Crystal	Symmetry	Case	Functional	Remark	Result
NiCu	-	(100) film, about 8 Å thick ({111} on the underlying cubic axes), with Fe for the outermost Cu	DFT-PBEsol	doubtful	total magnetic moment per atom 0.97 Bohr magnetons per atom
NiSi2	I4/mcm	neutral Ni-on-Si antisite, under +0.8% of biaxial strain in the (001) plane, 24-atom cell, Si-rich	DFT-PBE	doubtful: it includes the strain energy of another functional's geometry	E_form 0.05 eV